| compound | symmetry | system | method | remark | surface energy [J/m2] |
|---|---|---|---|---|---|
| monoclinic Ag₃SnGe₃SiP₆ | Cm, No. 8 | (010) face | r2SCAN+rVV10 | may be polar | 1.0 |
| orthorhombic strontium zinc oxide | Pnma, No. 62 | (011) face | r2SCAN+rVV10 | - | 1.4 |
| LiCu3 | Pm-3m | (111) surface | r²SCAN | - | 1.2 |
| trigonal ordered W₀.₂₅Mo₀.₇₅Se₀.₅S₁.₅ | P3m1, No. 156 | (11-20) face | r2SCAN+rVV10 | - | 2.0 |
| orthorhombic Tm₅Pb₂Ge₂ | Cmce, No. 64 | (021) face | r²SCAN | - | 1.2 |
| tetragonal RbAgCdTe₂ | I-4m2, No. 119 | (105) face | r2SCAN+rVV10 | - | 0.4 |
| orthorhombic BaAgP₃ | P2₁2₁2₁, No. 19 | (011) face | r²SCAN | perhaps lowered by a distortion | 0.6 |
| hexagonal Re₂C | P6₃/mmc, No. 194 | (10-10) face | r2SCAN+rVV10 | - | 3.2 |
| tetragonal BaCu₄Al₄ | I4/mmm, No. 139 | (103) face | r²SCAN | - | 1.0 |
| Ac4Si3 | I-43d | (321) surface | r²SCAN | - | 0.9 |
| Ca2MoRe2O12 | C2/c | (11-1) surface | r²SCAN | - | 0.3 |
| hexagonal CdZnMo₃O₈ | P6₃mc, No. 186 | (10-12) face | r2SCAN+U | may be polar | 1.3 |
| tetragonal Rb₆Mn₂ZrO₂F₁₀ | I4/mmm, No. 139 | (001) face, another termination | r2SCAN+U+rVV10 | - | 0.3 |
| tetragonal ZrP₂O₆S | I-42d, No. 122 | (110) face | r2SCAN+rVV10 | - | 0.6 |
| Rh3IrS6 | P-1 | (100) surface | r2SCAN+rVV10 | - | 1.1 |
| orthorhombic DyAlB₄ | Pbam, No. 55 | (041) face | r²SCAN | - | 2.0 |